- Ca₇SnN₆ in Ibam, orthorhombic: r²SCAN heat of formation -0.88 eV/atom